We ran r²SCAN+rVV10 on layered hexagonal phase of ZnO with a beryllium cation fraction of 41.7%, constrained to stay flat (stress-free, one quasi-random Zn28Be20O48 cell) and found that its crystal volume per cation-sublattice site is 19.67 Å3 and its c/a lattice parameter ratio is 1.565.

We ran scalar-relativistic LDA on a single gas-phase pair of neutral S and Xe atoms (lowest electronic state found, relative to the separate atoms) (remark: not checked against measurements) and found that its V(r = 3.25 Å) is -0.203 eV.

We ran ωB97X-D3(BJ) on gaseous NbOBr (name: bromooxoniobium) and found that its Hirshfeld charge of the niobium atom is 0.66 e, its Hirshfeld charge of the oxygen atom is -0.40 e, its Hirshfeld charge of the bromine atom is -0.26 e, its Hirshfeld spin on Nb is 1.97, its Hirshfeld spin on O is -0.03 and its Hirshfeld spin on Br is 0.06.

When Al-site Au impurity at the edge dislocation (b = 1/2⟨110⟩) in Al (Fm3̄m, #225) (Burgers vector 1/2⟨110⟩, line along ⟨112⟩, glide plane (111), one defect per 9.8 Å of line) is calculated with PBEsol, the bulk value of the shortest Au bond length is 2.84 angstrom and the Löwdin charge of Au in the bulk is 0.76 e.

We ran HSE06 on an O vacancy with added F near the interface of amorphous HfO2 on amorphous SiO2 (0.3 Å into the amorphous HfO2 from interface 1) (remark: one site in one model; a metastable level; this method missed its lab check) and found that its (0/-1) charge transition level above the VBM of amorphous HfO₂ is 2.44 eV.

When an In atom (bonded to 6 O at 2.17 to 2.29 Å) in amorphous In-Ga-Zn oxide (In:Ga:Zn = 3:2:1) (defect-free, quenched sample 1) is calculated with HSE06 on r²SCAN geometries (remark: such values missed their lab check, which had only other elements; a learned potential made the glass; the sign means little, as η is near 1), the indium-115 quadrupolar coupling C_Q is 86 MHz.

When the clean m-ZrO₂(1̄11) surface with an adsorbed Ru_2 cluster (lowest form found, unreacted with the surface) is calculated with PBEsol (remark: the same calculation in r2SCAN+rVV10 missed its lab check; rests on an intact structure that is metastable against reacting with the surface), the energy gain per atom on clustering of isolated adatoms (positive if clustering is favourable) is 0.66 eV and the E_(N−1) + E_1 − E_N (adsorbed clusters and isolated adatom) is 1.32 eV.

When LaCo₂B₂ (I4/mmm, #139) (r2SCAN structure) is calculated with HSE06 + Boltzmann transport with a constant relaxation time (remark: the same calculation in r2SCAN missed its lab check on Hall coefficients for a constant mean free path), the ordinary R_H (B ∥ a, B → 0, 295 K) is 1.15 ×10⁻¹⁰ m³/C, the low-field ordinary Hall coefficient R_H at 295 K for B ∥ c is 3.51 ×10⁻¹⁰ m³/C and the direction-averaged ordinary low-field Hall coefficient R_H at 295 K (negative for electrons) is 1.94 ×10⁻¹⁰ m³/C.

When a C substitutional on Al (CAl) in wurtzite AlN (in its lowest form at each charge) is calculated with HSE06 (remark: not checked against measurements), the E(+/0) - E_VBM is 3.93 eV, the dε(+1/0)/dP, referenced to the VBM is 39 meV/GPa and the pressure derivative of the (+1/0) level depth below the conduction-band minimum is 4 meV/GPa.

We ran r²SCAN+SOC on PtCd (P4/mmm, #123) (r2SCAN structure) and found that its average Fermi velocity is 11.4 ×10⁵ m/s.

When the SiBr₄ + HCl → SiBr₃Cl + HBr protolysis transition state in the gas phase (singlet path) is calculated with ωB97X-D3(BJ), the length of the forming H–Br bond is 1.86 angstrom and the Mayer's bond order for the nascent hydrogen-bromine bond is 0.30.

We ran rev-vdW-DF2//r²SCAN+rVV10 on initially bare InP(110), after adsorbing 10.9 H per nm² (1.47 nm² cell) (remark: a rebuilt layer, which a real surface needn't reach; r2SCAN+rVV10 missed its lab check on level shifts) and found that its E_vac(modified) − E_vac(unmodified), each relative to the potential deep in the slab is 0.21 eV.

We ran r²SCAN molecular dynamics on the recoil ejection of SiF from the surface of Si(100)-(2×1), with one H on each dimer atom, then modified (H replaced by F: 5.1 per nm²) (kick along the outward normal to the group SiF as a whole, which has 3 Si-Si bonds to the surface and whose Si lies 1.52 Å below the highest atom, 1.18 nm² cell at 0 K, one trajectory after a recoil of 8.61 eV) and found that its change in SiF height from 0 to 8.8 fs is 0.51 angstrom, its change in SiF height from 0 to 19.3 fs is 1.06 angstrom, its change in SiF height from 0 to 29.8 fs is 1.50 angstrom, its change in SiF height from 0 to 44.8 fs is 2.03 angstrom, its change in SiF height from 0 to 61.3 fs is 2.54 angstrom and its change in SiF height from 0 to 79.3 fs is 3.03 angstrom.

We ran LDA on r²SCAN+rVV10 geometries on a shorted MIM capacitor with a wurtzite AlN(0001) dielectric and Ag(110) electrodes (8 cation planes thick, fcc Ag strained to fit the film, abrupt single-domain model) (remark: the same calculation in HSE06 missed its lab check; the electrode is strained by up to 7.0%; an electrode reconstructed) and found that its electron SBH at the interface on the tail side of the polarization vector is 3.49 eV, its n-type SBH (polarization into the interface) is 2.20 eV, its hole SBH at the interface on the tail side of the polarization vector is 0.79 eV and its p-type Schottky barrier with polarisation pointing towards the interface is 2.08 eV.

We ran r²SCAN ΔSCF on r²SCAN+rVV10 geometries on an Al atom (bonded to 2 C, and to 3 Cu of the surface) of intact adsorbed AlHMe2 on clean Cu(111) (coverage 1.14 per nm²) (remark: its lab check passed, but had no case like this; its calibration, in a metal, may not carry over) and found that its aluminum 2p3/2 electron binding energy below the Fermi level after calibration against a single experimental peak is 72.23 eV.

When the etch reaction AlF3(s) + HBr(g) → AlF2Br(g) + HF(g) of solid AlF₃ (R-3c) is calculated with ωB97M-V//r²SCAN+rVV10 (remark: only r2SCAN+rVV10 has a lab check's verdict), the overall reaction energy per atom removed is 3.47 eV.

We ran ωB97X-D3(BJ) on gaseous Ta(SiCl3)Cl4⁺ (doublet, rearranged, cation of: tetrachloro(trichlorosilyl)tantalum) and found that its E_ZPE is 0.339 eV.

We ran r²SCAN ΔSCF on r²SCAN+rVV10 geometries on an N atom (in C6H16HfN2; bonded to 2 C and Hf; one of 2 alike) of the adsorbed product of the step O-Hf(NEtMe)3* + H → O-Hf(NEtMe)2* + HNEtMe (earlier: Hf(NEtMe)4 binds at O-H and loses NEtMe as HNEtMe) on SiO₂(101) (α-cristobalite, single SiOH: 4.9 nm⁻²) (coverage 0.61 per nm²) (remark: its lab check passed, but had no case like this; the product may have lower forms) and found that its N 1s core ionization energy (relative to the vacuum level of the surface with no adsorbate, calibrated using one experimental peak) is 402.84 eV.

When the reaction SiH(NMe2)3 → SiH(NMe2)2* + NMe2* (dissociative adsorption) on TiN(100) clean surface (1.16 nm² cell) is calculated with r²SCAN+rVV10 (remark: its electronic state is in doubt), the R(Si-N) in the transition-state geometry, bond broken is 2.61 angstrom and the minimum possible magnitude of the imaginary frequency at the saddle point is 90 cm⁻¹.

When a single gas-phase pair of neutral Zn and Sr atoms (lowest electronic state found, the interaction energy over the bare nuclei's repulsion) is calculated with scalar-relativistic r²SCAN (remark: not checked against measurements), the screening function at r = 1.2 Å is 0.00407, the screening function at r = 1.3 Å is 0.00298, the screening function at r = 1.4 Å is 0.00221, the screening function at r = 1.5 Å is 0.00166, the screening function at r = 1.6 Å is 0.00127 and the screening function at r = 1.8 Å is 0.000787.

We ran PBEsol at r²SCAN's lattice on a defect pair of a native N interstitial and H at an interstitial site (Nᵢ–Hᵢ) in wurtzite GaN (P6₃mc, #186) (charge 0, C1 symmetry, local vibrational mode: the highest of 8, mainly a stretch of N-H) and found that its harmonic vibrational frequency is 3100 cm⁻¹.

When SiI3OC(CH3)(CHC(CH3)(O)) adsorbed on Ru/Si-terminated CsCl-type RuSi(110) is calculated with RPBE//rev-vdW-DF2 (remark: the same calculation in rev-vdW-DF2 missed its lab check; a lower, chelated state may have been missed), the E_ads (negative if bound) is 0.89 eV and the formation energy with gas-phase CH₄, H₂O, SiH₄, HI and H₂ molecules as reference is 5.33 eV.

We ran r²SCAN+rVV10 on MoCl5 adsorbed on a full inhibitor layer of 1,3-dimethylimidazol-2-ylidene (bound by IMe → C5H7N2* + ½ H2; 2.6 per nm²) on clean Mo(110) (1.54 nm² cell) (remark: not checked against measurements) and found that its energy change on adsorption of the intact molecule (negative if bound) is -3.51 eV.

We ran scalar-relativistic r²SCAN on a single gas-phase pair of neutral Ga and Au atoms (lowest electronic state found) and found that its energy of the highest occupied orbital at an internuclear distance of 0.35 Å is -3.82 eV, its energy of the highest occupied orbital at an internuclear distance of 0.4 Å is -3.89 eV, its energy of the highest occupied orbital at an internuclear distance of 0.45 Å is -4.57 eV, its energy of the highest occupied orbital at an internuclear distance of 0.5 Å is -4.16 eV, its energy of the highest occupied orbital at an internuclear distance of 0.6 Å is -4.12 eV and its energy of the highest occupied orbital at an internuclear distance of 0.7 Å is -4.54 eV.

We ran r²SCAN on Pca2₁ Hf₀.₅Zr₀.₅O₂ with 6.25% Gd on cation sites, compensated by vacancies on 1.56% of O sites ((001) film at +2% biaxial strain, one quasi-random Hf15Zr15Gd2O63 cell, single domain, axis 1 the long one and 3 along the polarization as counted from fluorite) (remark: not checked against measurements) and found that its piezoelectric coefficient e33 is -2.02 C/m², its piezoelectric coefficient e31 is -3.26 C/m², its piezoelectric coefficient e32 is -2.06 C/m², its piezoelectric coefficient e15 is -0.63 C/m² and its piezoelectric coefficient e24 is 0.40 C/m².

We ran ωB97M-V//ωB97X-D3(BJ) on the NiO + Cl channel of gas-phase NiOCl dissociation (remark: not checked against measurements) and found that its bond strength (BDE, 0 K) is 3.59 eV.

When polar Pca2₁ ZrO₂ with cation-site fractions of 6.25% Sc and 6.25% Ta (stress-free, one quasi-random Zr28Sc2Ta2O64 cell, single domain, axis 1 the long one and 3 along the polarization as counted from fluorite) is calculated with PBEsol (remark: not checked against measurements), the piezoelectric coefficient e33 is -1.54 C/m², the piezoelectric coefficient e31 is -1.72 C/m², the piezoelectric coefficient e32 is -1.78 C/m², the piezoelectric coefficient e15 is -0.29 C/m² and the piezoelectric coefficient e24 is 0.78 C/m².

When the gas-phase reaction Hf(CH3)2Cp2 + Si(OH)(CH3)(OSiH3)2 → Hf(OSi(CH3)(OSiH3)2)(CH3)Cp2 + CH4 (second reactant: a molecular model of a silanol beside a methyl; surface modeled: a low-k organosilicate) is calculated with transition-state theory with Eckart tunneling on PW6B95-D3(BJ)//ωB97X-D3(BJ) (remark: not checked against measurements; overstated, as the saddle lies below the reactants), the decadic logarithm of the reaction rate constant in cm³ per molecule per second at 100 °C in the high-pressure limit is -17.8, the decadic logarithm of the reaction rate constant in cm³ per molecule per second at 200 °C in the high-pressure limit is -18.0, the decadic logarithm of the reaction rate constant in cm³ per molecule per second at 300 °C in the high-pressure limit is -18.0 and the decadic logarithm of the reaction rate constant in cm³ per molecule per second at 400 °C in the high-pressure limit is -18.0.

When AlI₂ adsorbed on Al-terminated RuAl(100) precovered with 20.5 O per nm² (1.07 nm² cell) is calculated with rev-vdW-DF2 (remark: this method missed its lab check on clean surfaces; the surface itself rearranges; the layer rearranges into a lower form than its reference; may include a further rebuilding of the surface), the reaction energy of formation from solid aluminum, gaseous HI and gaseous H₂ is -5.94 eV and the adsorption energy difference from the bare surface (positive if weaker) is -2.64 eV.

We ran rev-vdW-DF2 on CHCCHCCH adsorbate on PtSi(011) with Si termination, indexed with axes b < a < c and found that its nearest-neighbour C_ads–Si_surf distance is 1.90 angstrom, its nearest-neighbour C_ads–Pt_surf distance is 2.38 angstrom, its C-H bond length of the adsorbed species is 1.10 angstrom and its longest C-C bond length in the adsorbate is 1.49 angstrom.

We ran HSE06 on r²SCAN geometries on vacancy-assisted Co migration in MoC (P6̄m2, #187) (on Mo's site, paired with a vacancy of Mo) (remark: not checked against measurements; a hybrid on so coarse a k-mesh is unreliable in a metal; activation energies built on it missed their lab check) and found that its in-plane migration barrier, (001) plane is 2.61 eV.

When the reaction CNH2* → NH2* + C* on Ni/Si-terminated NiSi(010) (axes b < a < c) is calculated with RPBE//rev-vdW-DF2 (remark: not checked against measurements), the ΔE_r (each adsorbed species calculated separately) is -0.27 eV.